DFT results

r2SCAN with a full core hole run on amorphous InGaZnO4 of low density (5.53 g/cm³), O atom (neighbours Ga at 1.83 Å (which has 4 O), In at 2.14 Å (6 O), Zn at 2.15 Å (4 O), In at 2.59 Å (5 O)), defect-free, quenched sample 7, 1 eV broadening, energy scale calibrated to ZnO's measured peak (remark: such values missed their lab check; a learned potential made the glass) finished: O K-edge XANES onset energy at σ = 0.25 Mb = 531.79 eV, E_centroid (O K-edge XAS, 528–548 eV) = 538.16 eV, energy of the 1st of 3 peaks in the oxygen K-edge X-ray absorption spectrum = 533.5 eV, photon energy of O K-edge absorption peak 2 of 3 = 535.7 eV, hν at O K-edge XAS peak 3 of 3 = 542.8 eV
r2SCAN with a full core hole run on amorphous indium gallium zinc oxide with an atomic ratio of In:Ga:Zn = 3:2:1, O atom (of a hydroxyl; neighbours Ga at 1.85 Å (which has 4 O), Zn at 2.18 Å (5 O); H at 0.972 Å; 0.97 Å from the defect) at interstitial H (charge +1; as a hydroxyl; nearest metals Ga at 2.4 Å, Zn at 2.5 Å, Ga at 3.1 Å, In at 3.2 Å and Zn at 3.7 Å), 1 eV broadening, energy scale calibrated to ZnO's measured peak (remark: such values missed their lab check; a learned potential made the glass) finished: O K-edge XANES onset energy at σ = 0.25 Mb = 533.62 eV, E_centroid (O K-edge XAS, 528–548 eV) = 538.98 eV, oxygen K-shell absorption peak energy Ep (only peak) = 536.5 eV
r2SCAN with a full core hole run on amorphous Ga-Zn oxide (Ga:Zn = 1:5), mean spectrum of 56 random O atoms, defect-free, 1 eV broadening, energy scale calibrated to ZnO's measured peak (remark: such values missed their lab check; a learned potential made the glass) finished: O K-edge XANES onset energy at σ = 0.25 Mb = 532.22 eV, E_centroid (O K-edge XAS, 528–548 eV) = 538.62 eV, oxygen K-shell absorption peak energy Ep (only peak) = 534.9 eV
LAK with a full core hole on r2SCAN geometries run on non-crystalline Ga-Zn oxide of metal composition Ga:Zn = 5:1, O atom (neighbours Ga at 1.83 Å (which has 4 O), Ga at 1.84 Å (4 O), Zn at 2.00 Å (4 O)), defect-free, quenched sample 5, 1 eV broadening, energy scale calibrated to ZnO's measured peak (remark: such values missed their lab check; a learned potential made the glass) finished: O K-edge XANES onset energy at σ = 0.25 Mb = 532.81 eV, E_centroid (O K-edge XAS, 528–548 eV) = 538.36 eV, energy of the 1st of 2 peaks in the oxygen K-edge X-ray absorption spectrum = 534.9 eV, photon energy of O K-edge absorption peak 2 of 2 = 538.6 eV
LAK with a full core hole on r2SCAN geometries run on non-crystalline In-Zn oxide of metal composition In:Zn = 1:5, O atom (neighbours Zn at 1.98 Å (which has 4 O), In at 2.05 Å (4 O), In at 2.07 Å (5 O); 2.35 Å from the defect) at an O vacancy (charge +2; the missing O was bonded to 2 In and 2 Zn; nearest metals In at 2.4 Å, In at 2.5 Å, Zn at 2.6 Å, Zn at 2.6 Å and Zn at 3.4 Å), 1 eV broadening, energy scale calibrated to ZnO's measured peak (remark: such values missed their lab check; a learned potential made the glass) finished: O K-edge XANES onset energy at σ = 0.25 Mb = 531.22 eV, E_centroid (O K-edge XAS, 528–548 eV) = 538.13 eV, energy of the 1st of 2 peaks in the oxygen K-edge X-ray absorption spectrum = 532.4 eV, photon energy of O K-edge absorption peak 2 of 2 = 541.1 eV
LAK with a full core hole on r2SCAN geometries run on non-crystalline Ga-Zn oxide of metal composition Ga:Zn = 1:2, O atom (neighbours Ga at 1.85 Å (which has 4 O), Ga at 1.90 Å (4 O), Zn at 1.94 Å (4 O); 2.88 Å from the defect) at an O vacancy (charge +2; the missing O was bonded to 1 Ga and 3 Zn; nearest metals Zn at 2.1 Å, Ga at 2.3 Å, Zn at 2.5 Å, Zn at 2.7 Å and Zn at 2.9 Å), 1 eV broadening, energy scale calibrated to ZnO's measured peak (remark: such values missed their lab check; a learned potential made the glass; includes a lasting rearrangement of the glass) finished: O K-edge XANES onset energy at σ = 0.25 Mb = 532.58 eV, E_centroid (O K-edge XAS, 528–548 eV) = 538.73 eV, energy of the 1st of 2 peaks in the oxygen K-edge X-ray absorption spectrum = 534.3 eV, photon energy of O K-edge absorption peak 2 of 2 = 537.5 eV
LAK with a full core hole on r2SCAN geometries run on amorphous indium gallium zinc oxide with an atomic ratio of In:Ga:Zn = 2:1:1, O atom (neighbours Ga at 1.82 Å (which has 4 O), Zn at 1.99 Å (4 O), In at 2.09 Å (5 O); 2.85 Å from the defect) at an O vacancy (charge +2; the missing O was bonded to 2 In and 1 Ga; nearest metals In at 2.2 Å, Ga at 2.9 Å, Zn at 3.2 Å, In at 3.4 Å and Ga at 3.8 Å), 1 eV broadening, energy scale calibrated to ZnO's measured peak (remark: such values missed their lab check; a learned potential made the glass) finished: O K-edge XANES onset energy at σ = 0.25 Mb = 531.33 eV, E_centroid (O K-edge XAS, 528–548 eV) = 538.43 eV, energy of the 1st of 3 peaks in the oxygen K-edge X-ray absorption spectrum = 535.8 eV, photon energy of O K-edge absorption peak 2 of 3 = 538.0 eV, hν at O K-edge XAS peak 3 of 3 = 542.0 eV
r2SCAN with half a core hole run on amorphous indium gallium zinc oxide with an atomic ratio of In:Ga:Zn = 1:4:1, O atom (neighbours Zn at 1.91 Å (which has 4 O), In at 2.11 Å (5 O), In at 2.19 Å (6 O)), defect-free, quenched sample 4, 1 eV broadening, energy scale calibrated to ZnO's measured peak (remark: such values missed their lab check; a learned potential made the glass) finished: O K-edge XANES onset energy at σ = 0.25 Mb = 531.28 eV, E_centroid (O K-edge XAS, 528–548 eV) = 538.26 eV, energy of the 1st of 4 peaks in the oxygen K-edge X-ray absorption spectrum = 533.5 eV, photon energy of O K-edge absorption peak 2 of 4 = 536.5 eV, hν at O K-edge XAS peak 3 of 4 = 539.7 eV, energy of the 4th of 4 peaks in the oxygen K-edge X-ray absorption spectrum = 544.7 eV
r2SCAN with a full core hole run on non-crystalline Ga-Zn oxide of metal composition Ga:Zn = 2:1, O atom (neighbours Ga at 1.87 Å (which has 3 O), Ga at 1.88 Å (5 O), Ga at 1.98 Å (5 O); 3.06 Å from the defect) at an O vacancy (charge 0; the missing O was bonded to 3 Ga; nearest metals Ga at 1.4 Å, Ga at 1.6 Å, Ga at 2.0 Å, Zn at 3.4 Å and Ga at 3.5 Å), 1 eV broadening, energy scale calibrated to ZnO's measured peak (remark: such values missed their lab check; a learned potential made the glass) finished: O K-edge XANES onset energy at σ = 0.25 Mb = 531.91 eV, E_centroid (O K-edge XAS, 528–548 eV) = 539.09 eV, energy of the 1st of 5 peaks in the oxygen K-edge X-ray absorption spectrum = 533.8 eV, photon energy of O K-edge absorption peak 2 of 5 = 536.5 eV, hν at O K-edge XAS peak 3 of 5 = 538.3 eV, energy of the 4th of 5 peaks in the oxygen K-edge X-ray absorption spectrum = 540.7 eV
LAK with a full core hole on r2SCAN geometries run on non-crystalline In-Zn oxide of metal composition In:Zn = 5:1, O atom (neighbours In at 2.18 Å (which has 6 O), In at 2.25 Å (6 O), In at 2.25 Å (7 O), In at 2.28 Å (6 O)), defect-free, quenched sample 6, 1 eV broadening, energy scale calibrated to ZnO's measured peak (remark: such values missed their lab check; a learned potential made the glass) finished: O K-edge XANES onset energy at σ = 0.25 Mb = 531.41 eV, E_centroid (O K-edge XAS, 528–548 eV) = 538.37 eV, energy of the 1st of 3 peaks in the oxygen K-edge X-ray absorption spectrum = 533.0 eV, photon energy of O K-edge absorption peak 2 of 3 = 538.4 eV, hν at O K-edge XAS peak 3 of 3 = 543.4 eV
r2SCAN with half a core hole run on amorphous indium gallium zinc oxide with an atomic ratio of In:Ga:Zn = 2:3:1, O atom (neighbours Ga at 1.95 Å (which has 5 O), Zn at 1.99 Å (4 O), In at 2.13 Å (6 O); 3.48 Å from the defect) at an O vacancy (charge 0; the missing O was bonded to 1 In and 2 Ga; nearest metals In at 1.4 Å, Ga at 2.0 Å, Ga at 2.5 Å, Zn at 3.5 Å and Ga at 3.5 Å), 1 eV broadening, energy scale calibrated to ZnO's measured peak (remark: such values missed their lab check; a learned potential made the glass) finished: O K-edge XANES onset energy at σ = 0.25 Mb = 531.81 eV, E_centroid (O K-edge XAS, 528–548 eV) = 538.41 eV, energy of the 1st of 2 peaks in the oxygen K-edge X-ray absorption spectrum = 534.8 eV, photon energy of O K-edge absorption peak 2 of 2 = 539.3 eV
r2SCAN with half a core hole run on non-crystalline In-Ga oxide of metal composition In:Ga = 1:5, O atom (neighbours Ga at 1.81 Å (which has 4 O), Ga at 1.84 Å (4 O), In at 2.25 Å (6 O)), defect-free, quenched sample 8, 1 eV broadening, energy scale calibrated to ZnO's measured peak (remark: such values missed their lab check; a learned potential made the glass) finished: O K-edge XANES onset energy at σ = 0.25 Mb = 532.69 eV, E_centroid (O K-edge XAS, 528–548 eV) = 539.14 eV, oxygen K-shell absorption peak energy Ep (only peak) = 537.7 eV